Computed values

Compound	Symmetry	System	Theory	Average outward displacement of the defect's nearest neighbors [Å]	Greatest distance moved by any host atom [Å]
tetragonal Ge3 La1 Ru1	I4mm	neutral V_La defect, 25-atom cell	r2SCAN meta-GGA	-0.036	0.118
tetragonal Mn1 Ni5 Pt4	P4/m	neutral V_Ni defect (next to 4 Ni and 8 Pt), 30-atom cell	DFT (PBEsol)	-0.017	0.035
monoclinic N6 Ti1 Zr5	C2/m	neutral V_Zr defect (site 2 of 3), 36-atom cell	r2SCAN meta-GGA	0.081	0.143
Mo3Si4	I4/mmm	neutral Mo vacancy (14-fold site), 35-atom cell	r2SCAN meta-GGA	-0.041	0.136
orthorhombic Al1 Cr1 Se3	Cmc21	neutral Se_Al defect, 30-atom cell	r2SCAN+rVV10	0.226	0.564
hexagonal Ga1 N2 P1 Zr4	P-6m2	neutral V_P defect, 32-atom cell	r2SCAN meta-GGA	0.015	0.107
monoclinic Al2 Ga5 P7	Cm	neutral Ga_P defect (site 4 of 7), 42-atom cell	r2SCAN meta-GGA	0.086	0.120
hexagonal In2 Mg6 Zn1	P-62m	neutral V_In defect, 27-atom cell	r2SCAN meta-GGA	-0.047	0.129
tetragonal N2 Sb1 U2	I4/mmm	neutral V_Sb defect, 25-atom cell	DFT (PBEsol)	-0.021	0.094
rhombohedral Cr1 Hf4 N5	R-3m	neutral V_Cr defect, 40-atom cell	r2SCAN meta-GGA	0.119	0.121
trigonal Ga1 Ni4 Sb1 Zr2	P-3m1	neutral V_Ga defect, 32-atom cell	r2SCAN meta-GGA	0.000	0.040
trigonal Cu1 Mg1 Si1	P31m	neutral Cu_Si defect (next to 6 Cu and 3 Mg), 27-atom cell	r2SCAN meta-GGA	0.013	0.090